Simulation summary

We ran optB86b-vdW on r2SCAN geometries on Re on Al's site in AuAl2 [Fm-3m] (rich limits set by the pure elements or spontaneous vacancies, ignoring other compounds) (remark: not checked against measurements; a moment differs between the k-meshes) and found that its defect formation energy of dissolved Re, Au-rich chemical potentials, bulk Re reference is 2.74 eV and its defect formation energy of dissolved Re, Al-rich chemical potentials, bulk Re reference is 3.40 eV.
When the SiCl₃–H bond-breaking step SiHCl₃* → SiCl₃* + H* on Si-terminated t-MoSi₂(112) with 8.1 CO nm⁻² preadsorbed (periodic surface cell of 1.24 square nanometres) is calculated with r2SCAN+rVV10//rev-vdW-DF2 (remark: the same calculation in rev-vdW-DF2 missed its lab check on clean surfaces' barriers; the surface itself rearranges; the layer rearranges into a lower form than its reference; an adsorbed state may be short-lived; the layer has a lower arrangement that the search missed; counts from the reactant's rearranged layer; the top may be too high, as its layer is in a higher form than the reactant's; may include a further rebuilding of the surface; only an estimate, as no saddle converged), the activation barrier relative to the adsorbed reactant is 0.81 eV.
We ran HSE06 on oxygen vacancy with incorporated nitrogen near the interface between amorphous HfO₂ and the amorphous In₃GaZn₂O₈ beneath it (within non-crystalline In₃GaZn₂O₈, 6.4 Å from interface no. 1) (remark: one site in one model; a lower structure may be missing; the defect moves or rebonds away from this site; includes a wider rearrangement of the stack; its depth differs with its charge; not checked against measurements) and found that its energy gain on capture of a free N atom (positive if bound), Fermi level at the a-In₃GaZn₂O₈ valence band maximum is 5.39 eV and its binding energy E_b referenced to an isolated N atom, positive for a bound state, for the Fermi level at the middle of the amorphous In₃GaZn₂O₈ band gap is 2.06 eV.
We ran PBEsol on the band of the C-O stretch of O bonded to C and W (one mode per cell) at the reacting site after the step Mo(CO)6 → Mo(CO)5* + CO* on bare W(110) (1.1 nm² cell) (remark: such values missed their lab check in r2SCAN+rVV10; the product may have lower forms) and found that its ω_harm is 1188 cm⁻¹.